gaseous GeF(hmds)⁺ (doublet, cation of: (bis(trimethylsilyl)amido)fluorogermanium) was studied in ωB97X-D3(BJ), where its d(Ge–F) equals 1.743 Å, its d(Ge–N) equals 1.972 Å and its F–Ge–N angle equals 90 °.

A Cd atom occupying a Ta lattice site in trigonal CTa2 (space group P-3m1) was studied in DFT-r2SCAN (remark: not checked against measurements), where its solution energy of Cd relative to bulk Cd and bulk Ta equals 3.72 eV.

Within optB86b-vdW on r2SCAN geometries, vacancy-mediated Sn diffusion in hexagonal NV (space group P-6m2) (replacing nitrogen, with a nitrogen-site vacancy as its partner) (remark: the same calculation in r2SCAN missed its lab check; a structure wasn't relaxed in its final electronic state; an upper bound) is found to have an extrinsic diffusion activation energy (fixed vacancy concentration) of 2.86 eV.

Within RPBE-D3(0) on r2SCAN+rVV10 geometries, one HCl molecule on suspended monolayer hexagonal BN with a 13-atom hole of the three rings around one B whose 9 rim atoms are each passivated by one H (remark: r2SCAN+rVV10 missed its lab check on the few such cases measured) is found to have an E_ads (physisorption, negative = bound) of -0.274 eV.

Within DFT-HSE06, a pair made of a Sr atom occupying a Hf lattice site and a W atom occupying a Hf lattice site in monoclinic HfO2 (most stable geometry for each charge state) (remark: not checked against measurements) is found to have an acceptor ionization energy (0/-1) of 3.35 eV, a pressure derivative of the (0/-1) level position above the valence-band maximum of 0 meV/GPa and a pressure coefficient of E_C − ε(0/-1) of 0 meV/GPa.

Ru(CH3C(O)CHC(CH2)O)(acac)2 adsorbed on Al/Ru-terminated RuAl(110) (acac: acetylacetonate) was studied in rev-vdW-DF2, where its Bader net charge Q_ads equals -2.23 e, its work function change upon adsorption at one adsorbate per 1.77 nm² equals -1.29 eV and its upper end of the adsorbate's harmonic vibrational spectrum equals 3104 cm-1.

Within r2SCAN with semicore states, a Zn atom (bonded to 4 O at 1.92 to 1.96 Å) in gallium zinc oxide (amorphous, 1 Ga per 2 Zn) (quenched sample no. 3, free of defects) (remark: such values missed their lab check; a learned potential made the glass) is found to have a C_Q(⁶⁷Zn) of 20.5 MHz.

Within a collision-limit estimate on ωB97M-V//PBE0-D3(BJ), the gas-phase reaction [InMe2(OAc)]2 → 2 InMe2(OAc) (remark: not checked against measurements) is found to have a log10(k∞,max/s⁻¹) at 200 °C of 9.7, a log10(k∞,max/s⁻¹) at 300 °C of 11.4 and a log10(k∞,max/s⁻¹) at 400 °C of 12.7.

vacancy-compensated N-doped tetragonal HfO2 (P42/nmc), with N on 3.12% of anion sites and vacancies on 1.56% of O sites (constrained to polar-phase (111) (ε_biaxial = 0%), own most stable orientation, Hf32O61N2 per cell) was studied in HSE06 on r2SCAN+rVV10 geometries (remark: not checked against measurements; the tetragonal cell is distorted, and is tetragonal only on average), where its highest occupied state relative to that of the polar Pca2_1 film (anion alignment) equals 0.10 eV and its lowest unoccupied level relative to that of the polar Pca21 film, aligned at the anions equals 0.76 eV.

Vacancy-mediated Au diffusion in orthorhombic Si2Ti (space group Cmcm) (Si-site substitution plus Si vacancy, a < c < b cell convention) was studied in optB86b-vdW on r2SCAN geometries (remark: the same calculation in r2SCAN missed its lab check), where its extrinsic diffusion activation energy (fixed vacancy concentration) equals 1.07 eV.

Within DD-r2SCAN, Na on Ga's site in β-Ga2O3 (space group C2/m) (on the Ga site with 6 O neighbours at a mean 2.00 Å, net spin 2 μB at charge +2 and 1 μB at charge +1) (remark: the host also self-traps holes; from an extrapolated curve; such barriers missed their lab check, and real ones can be far lower) is found to have a hole capture barrier E_b (classical, CCD, initial charge state q = +1) of 0.00 eV.

gaseous 1,3-C4H6 (name: 1,3-butadiene) was studied in binary-encounter-Bethe (BEB) theory on G0W0 levels//ωB97X-D3(BJ) (remark: not checked against measurements), where its electron-impact ionization rate constant (Maxwellian EEDF, T_e = 2 eV) equals 2.9e-16 m³/s, its electron-impact ionization rate constant (Maxwellian EEDF, T_e = 3 eV) equals 2.2e-15 m³/s, its electron-impact ionization rate constant (Maxwellian EEDF, T_e = 5 eV) equals 1.4e-14 m³/s and its electron-impact ionization rate constant (Maxwellian EEDF, T_e = 10 eV) equals 7.2e-14 m³/s.